{"formula": "antiperovskite Sr3GeO", "sg": "Pnma, orthorhombic", "case": "neutral vacant Ge site (VGe), Ge-rich", "xc": "r²SCAN+rVV10", "formation energy [eV]": 3.64}
{"formula": "intermetallic NiRhCuZn", "sg": "F-43m, cubic", "case": "neutral vacant Rh site (VRh), Rh-rich", "xc": "r2SCAN", "formation energy [eV]": 0.38}
{"formula": "Ba3GeO", "sg": "Pnma, orthorhombic", "case": "neutral vacant O site (VO), O-rich", "xc": "r²SCAN+rVV10", "formation energy [eV]": 6.59}
{"formula": "Y7ScO12 (yttrium scandium oxide)", "sg": "C2/c, monoclinic", "case": "neutral vacant O site (VO), at (0.13, 0.36, 0.03), Wyckoff 8f, μ_O at the O-rich limit", "xc": "r2SCAN", "formation energy [eV]": 6.89}
{"formula": "orthorhombic magnesium silicon nitride", "case": "neutral vacant Mg site (VMg), Mg-rich", "xc": "r2SCAN", "formation energy [eV]": 6.70}
{"formula": "TaMo2B2 (tantalum molybdenum boride)", "sg": "P4/mbm, tetragonal", "case": "neutral vacant Ta site (VTa), Ta-rich", "xc": "r2SCAN", "formation energy [eV]": 1.85}
{"formula": "triclinic magnesium pyrovanadate", "case": "neutral vacant O site (Va_O), 2i site at (0.32, 0.26, 0.23), O-rich conditions", "xc": "r2SCAN", "formation energy [eV]": 3.84}
{"formula": "MAX-phase V2GeC", "case": "neutral vacant C site (Va_C), C-rich", "xc": "r2SCAN", "formation energy [eV]": 2.11}
{"formula": "Th8Co3IrSe4 (thorium cobalt iridium selenide)", "sg": "R-3m, rhombohedral", "case": "neutral vacant Co site (VCo), Co-rich", "xc": "r²SCAN+rVV10", "formation energy [eV]": 1.20}
{"formula": "Sr2Si5N8", "sg": "Pmn21", "case": "neutral Si vacancy, site 4b at 0.25 0.67 0.19, Si-rich", "xc": "r2SCAN", "formation energy [eV]": 9.45}
{"formula": "orthorhombic silicon diarsenide", "sg": "Pbam, orthorhombic", "case": "neutral vacant Si site (VSi), 4h site at (0.19, 0.76, 0.5), Si-rich conditions", "xc": "r²SCAN+rVV10", "remark": "ends as As on Si's site beside a vacancy of As", "formation energy [eV]": 2.03}
{"formula": "ordered BaHf0.25Ti0.75O3", "sg": "I4mm, tetragonal", "case": "neutral vacant O site (VO), Wyckoff position 4b (0, 0.5, 0.02), in the O-rich limit", "xc": "r2SCAN", "remark": "Another defect let the crystal relax to a form that is 4 meV per atom lower, so the crystal is unstable at 0 K, and these numbers are for the undistorted form", "formation energy [eV]": 5.19}
{"formula": "tricopper silicide", "sg": "Pm-3m, cubic", "case": "neutral vacant Cu site (VCu), Cu-rich", "xc": "r2SCAN", "formation energy [eV]": 0.76}
{"formula": "Ni3O8", "sg": "R-3, rhombohedral", "case": "neutral vacant Ni site (VNi), Ni-rich", "xc": "r²SCAN+U", "formation energy [eV]": 2.76}
{"formula": "SrZn2Ge2 (strontium zinc germanide)", "sg": "I4/mmm, tetragonal", "case": "neutral vacant Sr site (VSr), Sr-rich", "xc": "r2SCAN", "formation energy [eV]": 2.60}
{"formula": "NiPdAs (nickel palladium arsenide)", "sg": "P-62m, hexagonal", "case": "neutral vacant Ni site (VNi), Ni-rich", "xc": "r2SCAN", "formation energy [eV]": 0.39}
{"formula": "Ba2NF", "sg": "R-3m", "case": "neutral F vacancy, F-rich", "xc": "r2SCAN", "formation energy [eV]": 6.31}
{"formula": "Ni21Ge2B6", "sg": "Fm-3m", "case": "neutral Ge vacancy, Ge-rich", "xc": "r2SCAN", "formation energy [eV]": 2.29}
{"formula": "La2Nd2H (lanthanum neodymium hydride)", "sg": "P4/mmm, tetragonal", "case": "neutral vacant H site (VH), H-rich", "xc": "r²SCAN+rVV10", "formation energy [eV]": 1.23}
{"formula": "TaPd9In2", "sg": "P4/mmm", "case": "neutral In vacancy, In-rich", "xc": "r2SCAN", "formation energy [eV]": 3.41}
{"formula": "Rh2MnAl", "sg": "Fm-3m", "case": "neutral Mn vacancy, Mn-rich", "xc": "r2SCAN", "formation energy [eV]": 2.35}
{"formula": "intermetallic Sr3Ir4Sn13", "sg": "Pm-3n, cubic", "case": "neutral vacant Sr site (VSr), Sr-rich", "xc": "r2SCAN", "remark": "Another defect let the crystal relax to a form that is 3 meV per atom lower, so the crystal may be unstable, though in a metal so small a gain may come from the sampling of k-points", "formation energy [eV]": 3.02}
{"formula": "Ag2HgGeS4", "sg": "Pc", "case": "neutral S vacancy, site 2a at 0.83 0.33 0.73, S-rich", "xc": "r2SCAN", "formation energy [eV]": 1.51}
{"formula": "La2MnRh3Ge4 (lanthanum manganese rhodium germanide)", "sg": "P-4m2, tetragonal", "case": "neutral vacant Ge site (VGe), 2g site at (0, 0.5, 0.87), under Ge-rich conditions", "xc": "r2SCAN", "formation energy [eV]": 2.10}